{"formula": "Nb3N", "sg": "Pnma", "case": "(001) slab, 8.1 Å slab", "xc": "r2SCAN meta-GGA", "average nearest-neighbor distance ⟨dNN⟩ [Å]": 2.106, "height difference between the highest and lowest nuclei in the film [Å]": 6.752, "shortest nearest-neighbor distance [Å]": 2.071}
{"formula": "Ni3Rh2", "sg": "R-3m", "case": "(0001) slab, 10.3 Å slab", "xc": "r2SCAN meta-GGA", "average nearest-neighbor distance ⟨dNN⟩ [Å]": 2.567, "height difference between the highest and lowest nuclei in the film [Å]": 8.361, "shortest nearest-neighbor distance [Å]": 2.562}
{"formula": "Ga2Ni2Sr", "case": "(001) surface slab, around 9 Å in thickness, indices relative to the ordered structure's axes, outermost Ni exchanged for Pt", "xc": "DFT (PBEsol)", "average nearest-neighbor distance ⟨dNN⟩ [Å]": 2.483, "vertical distance between the top and bottom atoms [Å]": 8.727, "nearest-neighbour distance from a substitution site to the rest of the slab [Å]": 2.412}
{"formula": "Al6Ni", "sg": "R-3", "case": "(10-11) slab, 13.8 Å slab", "xc": "r2SCAN meta-GGA", "average nearest-neighbor distance ⟨dNN⟩ [Å]": 2.601, "height difference between the highest and lowest nuclei in the film [Å]": 12.76, "shortest nearest-neighbor distance [Å]": 2.554}
{"formula": "BaNCOI", "sg": "Pnma", "case": "(001) surface, 11.8 Å film", "xc": "HSE06 hybrid DFT", "average nearest-neighbor distance ⟨dNN⟩ [Å]": 1.954, "height difference between the highest and lowest nuclei in the film [Å]": 9.951, "shortest nearest-neighbor distance [Å]": 1.182}
{"formula": "Ru2LaSi2N", "sg": "I4/mmm", "case": "(100) slab, 6.1 Å slab", "xc": "r2SCAN meta-GGA", "average nearest-neighbor distance ⟨dNN⟩ [Å]": 2.090, "height difference between the highest and lowest nuclei in the film [Å]": 4.103, "shortest nearest-neighbor distance [Å]": 1.731}
{"formula": "LaSrO4", "sg": "Cm", "case": "(010) slab, 6.1 Å slab", "xc": "r2SCAN meta-GGA", "average nearest-neighbor distance ⟨dNN⟩ [Å]": 1.966, "height difference between the highest and lowest nuclei in the film [Å]": 4.130, "shortest nearest-neighbor distance [Å]": 1.344}
{"formula": "Ag2RhMg3", "sg": "P4/mmm", "case": "(110) slab, 11.2 Å slab", "xc": "r2SCAN meta-GGA", "average nearest-neighbor distance ⟨dNN⟩ [Å]": 2.736, "height difference between the highest and lowest nuclei in the film [Å]": 9.062, "shortest nearest-neighbor distance [Å]": 2.595}
{"formula": "Zn3BeS4", "sg": "I-42m", "case": "(100) slab, 10.5 Å slab", "xc": "HSE06 hybrid DFT", "average nearest-neighbor distance ⟨dNN⟩ [Å]": 2.156, "height difference between the highest and lowest nuclei in the film [Å]": 10.90, "shortest nearest-neighbor distance [Å]": 2.010}
{"formula": "β-SbO2", "sg": "C2/c", "case": "(001) surface, 3.9 Å film", "xc": "DFT (PBEsol)", "average nearest-neighbor distance ⟨dNN⟩ [Å]": 1.944, "height difference between the highest and lowest nuclei in the film [Å]": 2.444, "shortest nearest-neighbor distance [Å]": 1.902}
{"formula": "Cr5MnRh6", "sg": "Cmmm", "case": "(010) surface, 11.3 Å film", "xc": "DFT (PBEsol)", "remark": "not the ground state; doubtful", "average nearest-neighbor distance ⟨dNN⟩ [Å]": 2.551, "height difference between the highest and lowest nuclei in the film [Å]": 9.452, "shortest nearest-neighbor distance [Å]": 2.517}
{"formula": "FePTe", "sg": "P21/c", "case": "(001) slab, 13.7 Å slab", "xc": "r2SCAN meta-GGA", "average nearest-neighbor distance ⟨dNN⟩ [Å]": 2.294, "height difference between the highest and lowest nuclei in the film [Å]": 12.43, "shortest nearest-neighbor distance [Å]": 2.107}
{"formula": "PdAu3In2", "sg": "C2/m", "case": "(100) surface, 5.9 Å film", "xc": "DFT (PBEsol)", "average nearest-neighbor distance ⟨dNN⟩ [Å]": 2.736, "height difference between the highest and lowest nuclei in the film [Å]": 5.203, "shortest nearest-neighbor distance [Å]": 2.673}
{"formula": "InCdAsS", "sg": "R3m", "case": "(11-20) slab, 6.3 Å slab", "xc": "HSE06 hybrid DFT", "average nearest-neighbor distance ⟨dNN⟩ [Å]": 2.533, "height difference between the highest and lowest nuclei in the film [Å]": 4.867, "shortest nearest-neighbor distance [Å]": 2.459}
{"formula": "Ca2Y2Au3", "sg": "R-3m", "case": "(0001) surface, 16.3 Å film", "xc": "r2SCAN meta-GGA", "average nearest-neighbor distance ⟨dNN⟩ [Å]": 2.985, "height difference between the highest and lowest nuclei in the film [Å]": 14.24, "shortest nearest-neighbor distance [Å]": 2.920}
{"formula": "Sc3YMg3", "sg": "P63/m", "case": "(0001) slab, 5.2 Å slab", "xc": "r2SCAN meta-GGA", "average nearest-neighbor distance ⟨dNN⟩ [Å]": 3.112, "height difference between the highest and lowest nuclei in the film [Å]": 2.979, "shortest nearest-neighbor distance [Å]": 3.057}
{"formula": "CoZrSi", "sg": "P21/m", "case": "(010) slab, 3.8 Å slab", "xc": "r2SCAN meta-GGA", "average nearest-neighbor distance ⟨dNN⟩ [Å]": 2.373, "height difference between the highest and lowest nuclei in the film [Å]": 3.533, "shortest nearest-neighbor distance [Å]": 2.273}
{"formula": "TaIr4Al5", "sg": "P4/mmm", "case": "(101) surface, 8.7 Å film", "xc": "r2SCAN meta-GGA", "average nearest-neighbor distance ⟨dNN⟩ [Å]": 2.515, "height difference between the highest and lowest nuclei in the film [Å]": 7.905, "shortest nearest-neighbor distance [Å]": 2.447}
{"formula": "Zn2CdMgSe4", "sg": "Cm", "case": "(010) slab, 8.2 Å slab", "xc": "HSE06 hybrid DFT", "average nearest-neighbor distance ⟨dNN⟩ [Å]": 2.459, "height difference between the highest and lowest nuclei in the film [Å]": 6.659, "shortest nearest-neighbor distance [Å]": 2.393}
{"formula": "PdFe4Hf5", "sg": "P4/mmm", "case": "(101) slab, 6.0 Å slab", "xc": "r2SCAN meta-GGA", "average nearest-neighbor distance ⟨dNN⟩ [Å]": 2.528, "height difference between the highest and lowest nuclei in the film [Å]": 5.097, "shortest nearest-neighbor distance [Å]": 2.446}
{"formula": "SnAu2Sr3", "sg": "P4/mmm", "case": "(110) slab, 10.7 Å slab", "xc": "DFT (PBEsol)", "average nearest-neighbor distance ⟨dNN⟩ [Å]": 3.165, "height difference between the highest and lowest nuclei in the film [Å]": 8.209, "shortest nearest-neighbor distance [Å]": 3.060}
{"formula": "Pd3Pt3Mo", "case": "(0001) surface slab, around 9 Å in thickness, indices relative to the ordered structure's axes, outermost Pd exchanged for Cu", "xc": "DFT (PBEsol)", "average nearest-neighbor distance ⟨dNN⟩ [Å]": 2.628, "vertical distance between the top and bottom atoms [Å]": 6.664, "nearest-neighbour distance from a substitution site to the rest of the slab [Å]": 2.626}
{"formula": "PbPdLa", "sg": "P-62m", "case": "(10-10) slab, 6.7 Å slab", "xc": "r2SCAN meta-GGA", "average nearest-neighbor distance ⟨dNN⟩ [Å]": 2.947, "height difference between the highest and lowest nuclei in the film [Å]": 5.196, "shortest nearest-neighbor distance [Å]": 2.851}
{"formula": "PdIr2Cr", "sg": "R-3m", "case": "(11-20) slab, 8.0 Å slab", "xc": "r2SCAN meta-GGA", "average nearest-neighbor distance ⟨dNN⟩ [Å]": 2.478, "height difference between the highest and lowest nuclei in the film [Å]": 6.933, "shortest nearest-neighbor distance [Å]": 2.217}